Formula, Case, Method, Result
CH₃Cl adsorbed on the Ru(0001) surface, -, rev-vdW-DF2, "shortest interfacial Cl–Ru bond, adsorbate Cl to surface Ru 2.48 Å; max. C-H bond length (adsorbate) 1.10 Å; internal C-Cl bond length of the adsorbate 1.82 Å"
GeCl4 adsorbed on bare RuAl(110), "coverage 1.00 per nm², reacted: split into GeCl (on Ru) and 3 × Cl (on Al and Ru), 3 Ge-Cl bonds opened", r2SCAN+rVV10, closest bonding distance of adsorbate Cl to surface Ru 2.41 Å; closest bonding distance of adsorbate Cl to surface Al 2.40 Å; closest bonding distance of adsorbate Ge to surface Ru 2.30 Å